compound  space group  method  calculated VBM–CBM gap [eV]
AsBaLi  #187  r2SCAN meta-GGA  1.0